First-principles data

1. Ga<sub>2</sub>NSb [P3m1, #156]: PBE D(E) averaged from about 0.4 eV below to about 0.4 eV above E<sub>F</sub> 0.308 states/eV per atom
2. LiInO [P4/mmm, #123]: PBE D(E) averaged from about 0.4 eV below to about 0.4 eV above E<sub>F</sub> 0.158 states/eV per atom
3. VNbO4 [I-4m2], spins ferromagnetic: PBE D(E) averaged from about 0.4 eV below to about 0.4 eV above E<sub>F</sub> 0.506 states/eV per atom, spin polarisation near the Fermi level 88.00 %, maximum site-projected spin moment 1.380 Bohr magnetons
4. NbTi<sub>4</sub>Zr<sub>2</sub>N<sub>7</sub> [R-3m, #166], under 6 GPa pressure: rSCAN D(E) averaged from about 0.4 eV below to about 0.4 eV above E<sub>F</sub> 0.383 states/eV per atom
5. CrMoB<sub>4</sub> [P6/mmm, #191], [1-100] axis strained uniaxially by +2.25%: rSCAN D(E) averaged from about 0.4 eV below to about 0.4 eV above E<sub>F</sub> 0.280 states/eV per atom, maximum site-projected spin moment 2.454 Bohr magnetons
6. Ni<sub>2</sub>FeO<sub>4</sub> [Fd-3m, #227], -2.25% isotropic strain within the (001) plane: PBE (remark: doubtful) D(E) averaged from about 0.4 eV below to about 0.4 eV above E<sub>F</sub> 0.741 states/eV per atom
7. V<sub>3</sub>HfO<sub>8</sub> [P-4m2, #115]: PBE D(E) averaged from about 0.4 eV below to about 0.4 eV above E<sub>F</sub> 0.529 states/eV per atom, spin polarisation near the Fermi level 95.79 %
8. NaSb3O9 [P6/mmm]: r2SCAN D(E) averaged from about 0.4 eV below to about 0.4 eV above E<sub>F</sub> 0.499 states/eV per atom
9. NbTi [I4<sub>1</sub>/amd, #141]: PBE D(E) averaged from about 0.4 eV below to about 0.4 eV above E<sub>F</sub> 1.601 states/eV per atom
10. hexagonal copper(II) selenide, [0001] axis strained uniaxially by +1.6%: MS2 D(E) averaged from about 0.4 eV below to about 0.4 eV above E<sub>F</sub> 0.329 states/eV per atom
11. Ta2SSe3 [Cm]: LDA (remark: doubtful: the average over energy may be far from the value at the Fermi level itself, and can even change the other way) D(E) averaged from about 0.4 eV below to about 0.4 eV above E<sub>F</sub> 0.626 states/eV per atom
12. CrVO<sub>4</sub> (chromium vanadate) [Pmn2<sub>1</sub>, #31], constrained to the CrNbO<sub>4</sub> lattice: r2SCAN D(E) averaged from about 0.4 eV below to about 0.4 eV above E<sub>F</sub> 0.411 states/eV per atom, spin polarisation near the Fermi level 99.97 %, maximum site-projected spin moment 2.028 Bohr magnetons; vs expt.: unstrained CrVO4 (CrVO4 type, Cmcm): ordered moment = 2.1 μB (for Cr, neutron diffraction)